V2Co3B2 (space group Cmmm) by r²SCAN -> orbital-resolved DOS at E_F for V 3d (eV⁻¹ per V atom) 0.77, orbital-resolved DOS at E_F for Co 3d (eV⁻¹ per Co atom) 0.66, orbital-resolved DOS at E_F for B 2p (eV⁻¹ per B atom) 0.048
SnBi (space group C2/m) by r2SCAN+rVV10 -> orbital-resolved DOS at E_F for Sn 5s (eV⁻¹ per Sn atom) 0.080, orbital-resolved DOS at E_F for Sn 5p (eV⁻¹ per Sn atom) 0.37, orbital-resolved DOS at E_F for Bi 6s (eV⁻¹ per Bi atom) 0.041, orbital-resolved DOS at E_F for Bi 6p (eV⁻¹ per Bi atom) 0.44